Computed values

layered h-Al₀.₇₅Sc₀.₂₅N (constrained flat) doped with 4.17 cat.% Mg and with O on 4.17% of the anion sites, σ = 0, single SQS configuration, Al₃₄Sc₁₂Mg₂N₄₆O₂ by r2SCAN+rVV10 -> effective coordination number of N 4.6, average bond distance of N to its bonded neighbors 1.996 Å, effective coordination number of O 4.1, average bond distance of O to its bonded neighbors 2.018 Å
wurtzite Al0.75Sc0.25N with Zr on 6.25% of the cation sites and compensating vacancies on 2.08% of the cation sites, (0001) film at -2% biaxial strain, one quasi-random Al32Sc12Zr3N48 cell by r2SCAN+rVV10 -> effective coordination number of N 3.7, average bond distance of N to its bonded neighbors 1.927 Å
Al₀.₆₇Sc₀.₃₃N with 8.33% cation-site Ga doping in the layered-hexagonal (h-BN-type) phase, layers held planar, pinned to the wurtzite polymorph's (0001) surface mesh, biaxial in-plane strain of -1%, cation disorder from a single Al₂₈Sc₁₆Ga₄N₄₈ SQS by r2SCAN+rVV10 -> effective coordination number of N 3.4, average bond distance of N to its bonded neighbors 1.882 Å
rock salt Ga0.75Sc0.25N with Al on 25% of the cation sites, stress-free, one quasi-random Ga24Sc12Al12N48 cell by r2SCAN+rVV10 -> effective coordination number of N 5.9, average bond distance of N to its bonded neighbors 2.117 Å
Al₀.₆₇Sc₀.₃₃N with 16.7% cation-site La doping in the layered-hexagonal (h-BN-type) phase, layers held planar, pinned to the wurtzite polymorph's (0001) surface mesh, biaxial in-plane strain of +3%, cation disorder from a single Al₂₄Sc₁₆La₈N₄₈ SQS by r2SCAN+rVV10 -> effective coordination number of N 3.5, average bond distance of N to its bonded neighbors 2.007 Å
Zn and Si co-doped wurtzite AlN (4.17% and 4.17% of cation sites, respectively), σ = 0, single SQS configuration, Al₄₄Zn₂Si₂N₄₈ by r2SCAN+rVV10 -> effective coordination number of N 3.9, average bond distance of N to its bonded neighbors 1.884 Å
calcium and zirconium co-doped zinc blende AlN, 16.7 at.% Ca and 16.7 at.% Zr on the cation sublattice, σ = 0, single SQS configuration, Al₃₂Ca₈Zr₈N₄₈ by r2SCAN+rVV10 -> effective coordination number of N 3.5, average bond distance of N to its bonded neighbors 1.950 Å
B-substituted wurtzite Al₀.₆₇Sc₀.₃₃N (8.33% cation-site substitution), (0001) film, +3% biaxial strain, one Al₂₈Sc₁₆B₄N₄₈ SQS by r2SCAN+rVV10 -> effective coordination number of N 3.2, average bond distance of N to its bonded neighbors 1.866 Å
In and Y co-doped wurtzite AlN (16.7% and 16.7% of cation sites, respectively), σ = 0, single SQS configuration, Al₃₂In₈Y₈N₄₈ by r2SCAN+rVV10 -> effective coordination number of N 3.5, average bond distance of N to its bonded neighbors 1.958 Å
layered hexagonal (held flat) Al0.75Sc0.25N with Y on 16.7% of the cation sites, clamped to the wurtzite phase's (0001) plane at 0% biaxial strain, one quasi-random Al28Sc12Y8N48 cell by r2SCAN+rVV10 -> effective coordination number of N 3.4, average bond distance of N to its bonded neighbors 1.937 Å
rock-salt Al₀.₈₃Sc₀.₁₇N doped with 16.7 at.% Gd (cation basis), σ = 0, single SQS configuration, Al₃₂Sc₈Gd₈N₄₈ by r2SCAN+rVV10 -> effective coordination number of N 5.1, average bond distance of N to its bonded neighbors 2.104 Å
Mg and Ti co-doped wurtzite AlN (8.33% and 8.33% of cation sites, respectively), (0001) film, +2% biaxial strain, one Al₄₀Mg₄Ti₄N₄₈ SQS by r2SCAN+rVV10 -> effective coordination number of N 3.9, average bond distance of N to its bonded neighbors 1.919 Å
Zn/Si co-doped rocksalt AlN with 25% Zn and 25% Si on the cation sites, σ = 0, single SQS configuration, Al₂₄Zn₁₂Si₁₂N₄₈ by r2SCAN+rVV10 -> effective coordination number of N 5.5, average bond distance of N to its bonded neighbors 2.006 Å
rock salt Al0.67Sc0.33N with P on 8.33% of the anion sites, σ = 0, single SQS configuration, Al₃₂Sc₁₆P₄N₄₄ by r2SCAN+rVV10 -> effective coordination number of N 5.3, average bond distance of N to its bonded neighbors 2.084 Å
strontium and titanium co-doped zinc blende GaN, 12.5 at.% Sr and 12.5 at.% Ti on the cation sublattice, σ = 0, single SQS configuration, Ga₃₆Sr₆Ti₆N₄₈ by r2SCAN+rVV10 -> effective coordination number of N 3.6, average bond distance of N to its bonded neighbors 1.960 Å
rock salt GaN with Li on 12.5% of the cation sites and Nb on 12.5% of the cation sites, stress-free, one quasi-random Ga36Li6Nb6N48 cell by r2SCAN+rVV10 -> effective coordination number of N 5.6, average bond distance of N to its bonded neighbors 2.108 Å